First-principles data

DFT-PBEsol gives the (100) surface of MnP-type IrSi (Pnma) (5.5 Å film) an electronic density of states near the Fermi level (within about 0.2 eV) of 0.888 states/eV per atom.

DFT-PBE gives Ti3O2 (R-3c) (remark: doubtful) an electronic density of states near the Fermi level (within about 0.2 eV) of 0.315 states/eV per atom.

DFT-PBEsol gives NaTl-type LiZn an electronic density of states near the Fermi level (within about 0.2 eV) of 0.306 states/eV per atom and a ⟨vF⟩ of 10.13 10⁵ m/s.

DFT-PBE gives the (11-20) facet of hexagonal Hf1 N2 Zr1 (P-6m2) (4.7 Å film) an electronic density of states near the Fermi level (within about 0.2 eV) of 0.637 states/eV per atom.

DFT-r2SCAN gives the (100) surface of NiPtGeSi (Pmn21) (5.3 Å film) an electronic density of states near the Fermi level (within about 0.2 eV) of 0.476 states/eV per atom.

DFT-r2SCAN predicts that the (111) facet of cubic W (Im-3m) (5.5 Å film) has an electronic density of states near the Fermi level (within about 0.2 eV) of 0.680 states/eV per atom.

Measurements on VMn2Al (Fm-3m) find an ordered moment of 1.5 μB (L21, for Mn, 298 K, neutron powder diffraction). DFT (LDA) gives L21 VMn2Al (remark: doubtful) an electronic density of states near the Fermi level (within about 0.2 eV) of 0.801 states/eV per atom, a ⟨vF⟩ of 2.252 10⁵ m/s, a spin polarization P close to the Fermi level of -71.33 % and a maximum local spin moment of 1.171 μB.

rVV10 predicts that GeGa2Te4 (R3m) (remark: doubtful) has an electronic density of states near the Fermi level (within about 0.2 eV) of 0.300 states/eV per atom.

DFT-PBEsol predicts that the (10-10) facet of trigonal C3 Nb2 Ta1 (P-3m1) (5.4 Å film) has an electronic density of states near the Fermi level (within about 0.2 eV) of 0.359 states/eV per atom.

BLYP predicts that rock-salt ScBi (Fm-3m) has an electronic density of states near the Fermi level (within about 0.2 eV) of 0.189 states/eV per atom and a ⟨vF⟩ of 5.418 10⁵ m/s.

r2SCAN+rVV10 predicts that the (100) surface of MnP-type PtGe (Pnma) (11.5 Å film) has an electronic density of states near the Fermi level (within about 0.2 eV) of 0.319 states/eV per atom.

DFT-r2SCAN predicts that orthorhombic O4 Ta1 V1 (Cmmm) has an electronic density of states near the Fermi level (within about 0.2 eV) of 0.378 states/eV per atom, a spin polarization P close to the Fermi level of 99.88 % and a maximum local spin moment of 1.790 μB.